DFT results

the gas-phase dissociative electron attachment e⁻ + ZnH(NHtBu) → Zn(NHtBu) + H⁻
functional: B2GP-PLYP-D3(BJ)//ωB97X-D3(BJ)
remark: not checked against measurements
thermodynamic threshold (T = 0 K): 2.89 eV

bare Al(111), C atom (bonded to H and 2 C; one of 5 alike) of intact adsorbed aniline, coverage 0.91 per nm²
functional: r²SCAN ΔSCF on r²SCAN+rVV10 geometries
remark: not checked against measurements
C 1s core-electron binding energy shift (ΔCEBE) relative to C attached to H and 2 C in an isolated aniline molecule (adjacent heavy atoms at 1.39 and 1.39 Å), after adding the adsorbate-free slab's work function: -1.17 eV
initial-state part of the C 1s shift (relative to C bonded to H and 2 C in gaseous aniline, 1.39 and 1.39 Å from its heavy neighbours, after adding the adsorbate-free surface's work function): 1.27 eV
final-state (screening) part of the C 1s shift (relative to C bonded to H and 2 C in gaseous aniline, 1.39 and 1.39 Å from its heavy neighbours, after adding the adsorbate-free surface's work function): -2.44 eV